Formula & Symmetry & Theory & Result \\
\hline
AlSeCl$_7$ & P1, #1 & r2SCAN+rVV10 & average atomic basin volume of aluminum from Bader analysis 4.5 Å3; average atomic basin volume of selenium from Bader analysis 15.0 Å3; average atomic basin volume of chlorine from Bader analysis 31.2 Å3 \\
Ba2Mn(OH)6 & P21/c & r2SCAN+U & average atomic basin volume of barium from Bader analysis 23.3 Å3; average atomic basin volume of manganese from Bader analysis 10.3 Å3; average atomic basin volume of oxygen from Bader analysis 15.7 Å3; average atomic basin volume of hydrogen from Bader analysis 2.3 Å3 \\
BaLaRh$_2$Sb$_2$ & P$\bar{3}$m1, #164 & r2SCAN+rVV10 & average atomic basin volume of barium from Bader analysis 27.8 Å3; average atomic basin volume of lanthanum from Bader analysis 22.2 Å3; average atomic basin volume of rhodium from Bader analysis 25.7 Å3; average atomic basin volume of antimony from Bader analysis 29.8 Å3 \\
V$_5$Rh$_6$Zn & Immm, #71 & r2SCAN meta-GGA & average atomic basin volume of vanadium from Bader analysis 9.8 Å3; average atomic basin volume of rhodium from Bader analysis 17.0 Å3; average atomic basin volume of zinc from Bader analysis 10.6 Å3 \\
MgPd$_2$In$_4$ & R$\bar{3}$m, #166 & r2SCAN meta-GGA & average atomic basin volume of magnesium from Bader analysis 8.7 Å3; average atomic basin volume of palladium from Bader analysis 24.3 Å3; average atomic basin volume of indium from Bader analysis 25.5 Å3 \\
Mn(N$_2$H$_5$)Cl$_3$·2H$_2$O & P2$_1$/c, #14 & r2SCAN+U+rVV10 & average atomic basin volume of nitrogen from Bader analysis 12.1 Å3; average atomic basin volume of hydrogen from Bader analysis 2.5 Å3; average atomic basin volume of manganese from Bader analysis 10.7 Å3; average atomic basin volume of oxygen from Bader analysis 17.5 Å3; average atomic basin volume of chlorine from Bader analysis 30.8 Å3 \\
scheelite-type calcium selenate & - & r2SCAN meta-GGA & average atomic basin volume of calcium from Bader analysis 11.8 Å3; average atomic basin volume of selenium from Bader analysis 7.3 Å3; average atomic basin volume of oxygen from Bader analysis 13.8 Å3 \\
Na$_3$Y$_2$CrO$_6$ & C2/m, #12 & r2SCAN+U & average atomic basin volume of sodium from Bader analysis 8.2 Å3; average atomic basin volume of yttrium from Bader analysis 12.3 Å3; average atomic basin volume of chromium from Bader analysis 8.4 Å3; average atomic basin volume of oxygen from Bader analysis 15.6 Å3 \\
Mg14ZnMnO16 & P4/mmm & r2SCAN+U & average atomic basin volume of magnesium from Bader analysis 4.5 Å3; average atomic basin volume of zinc from Bader analysis 8.5 Å3; average atomic basin volume of manganese from Bader analysis 9.0 Å3; average atomic basin volume of oxygen from Bader analysis 13.9 Å3 \\
Cs$_5$Cu$_3$I$_2$Cl$_6$ & Cmcm, #63 & r2SCAN+rVV10 & average atomic basin volume of cesium from Bader analysis 37.3 Å3; average atomic basin volume of copper from Bader analysis 15.5 Å3; average atomic basin volume of iodine from Bader analysis 43.8 Å3; average atomic basin volume of chlorine from Bader analysis 32.3 Å3 \\
MgCrVS$_4$ & Imma, #74 & r2SCAN meta-GGA & average atomic basin volume of magnesium from Bader analysis 6.4 Å3; average atomic basin volume of chromium from Bader analysis 9.8 Å3; average atomic basin volume of vanadium from Bader analysis 9.9 Å3; average atomic basin volume of sulfur from Bader analysis 26.8 Å3 \\
CeYH$_2$Br$_4$ & P$\bar{6}$m2, #187 & r2SCAN+rVV10 & average atomic basin volume of cerium from Bader analysis 18.7 Å3; average atomic basin volume of yttrium from Bader analysis 14.3 Å3; average atomic basin volume of hydrogen from Bader analysis 7.9 Å3; average atomic basin volume of bromine from Bader analysis 34.4 Å3 \\
Ta$_5$Sb$_4$ & I4/m, #87 & r2SCAN meta-GGA & average atomic basin volume of tantalum from Bader analysis 16.9 Å3; average atomic basin volume of antimony from Bader analysis 26.2 Å3 \\
MoCrP & P$\bar{6}$2m, #189 & r2SCAN meta-GGA & average atomic basin volume of molybdenum from Bader analysis 14.1 Å3; average atomic basin volume of chromium from Bader analysis 9.7 Å3; average atomic basin volume of phosphorus from Bader analysis 15.2 Å3 \\
La$_2$NiGa$_6$ & Fm$\bar{3}$m, #225 & r2SCAN meta-GGA & average atomic basin volume of lanthanum from Bader analysis 21.8 Å3; average atomic basin volume of nickel from Bader analysis 15.7 Å3; average atomic basin volume of gallium from Bader analysis 19.6 Å3 \\
TaNb12Ir3 & Pmmm & r2SCAN meta-GGA & average atomic basin volume of tantalum from Bader analysis 20.0 Å3; average atomic basin volume of niobium from Bader analysis 15.5 Å3; average atomic basin volume of iridium from Bader analysis 24.1 Å3 \\